Computed values

Calculations on Mg6SSe5 (P3m1) with GGA-PBEsol yield a bulk elastic modulus of 49 GPa.
Calculations on Ga2AlAs3 (P3m1, trigonal) with GGA-PBE yield a bulk elastic modulus of 63 GPa.